Calculated properties

Q: What does PBEsol+DMFT give for a (10-10)-oriented surface of CrIr5 (P-62m, No. 189) (4.1 Å thick layer)?
A: The largest lasting moment of a d shell in the paramagnet is 2.260 μB and the largest instantaneous moment of a d shell is 2.912 μB.

Task: estimate the r²SCAN result for Al_Ge in Ag2FeGeSe4 (Pm, No. 6) (site fraction 1/4).
Answer: lattice constant a 6.814 Å, lattice constant b 7.940 Å, lattice constant c 7.302 Å, mean distance from the doped site to its 4 nearest neighbours 2.397 Å and change in volume per atom -0.236 %

Q: What does HISS give for a (100)-oriented surface of Hf3NiGe2 (Pnma, No. 62) (10.6 Å thick layer)?
A: The work function is 4.33 eV.

Task: estimate the PBEsol result for GaAl2N2P (P3m1, No. 156).
Answer: bulk modulus 135 GPa

Q: What does HSE06 give for a (110)-oriented surface of CoPt5Ni4 (P4/mmm, No. 123) (5.7 Å thick layer)?
A: The density of states within about 0.2 eV of the Fermi level is 0.320 states/eV per atom, the spin polarisation near the Fermi level is -41.07 % and the largest spin moment on one atom is 2.537 μB.

Task: estimate the mTASK result for a (100)-oriented surface of BaMoFeP2 (I-4m2, No. 119) (7.7 Å thick layer).
Answer: density of states within about 0.2 eV of the Fermi level 0.286 states/eV per atom, spin polarisation near the Fermi level -4.68 % and largest spin moment on one atom 2.787 μB

Task: estimate the LDA result for a (11-20)-oriented surface of Pb3Sn2Se5 (R-3m, No. 166) (6.4 Å thick layer).
Answer: work function 4.56 eV

Q: What does PBEsol give for Ru_Mo in MoP2 (Cmc21, No. 36) (site fraction 1/12)?
A: The substitution energy is 0.80 eV.

Q: What does PBEsol give for Ag_Pd (site 2 of 5) in HfPd12In3 (P4/mmm, No. 123) (site fraction 1/24)?
A: The substitution energy is 0.19 eV.

Q: What does PBEsol give for Lu2TaNbO8 (P2, No. 3)?
A: The volume is 11.7 Å³/atom.

Q: What does SOGGA11 give for Nb substituting for Si in Cu2HgSiS4 (Pmn21) (1 in 4)?
A: The net spin moment of the cell is 0.926 μB and the largest spin moment on one atom is 0.441 μB.

Q: What does r²SCAN give for a (001)-oriented surface of RuRh5Al6 (Immm, No. 71) (18.9 Å thick layer)?
A: The mean distance to the nearest neighbour is 2.546 Å, the distance between the film's outermost nuclei is 16.83 Å and the shortest distance between two atoms is 2.504 Å.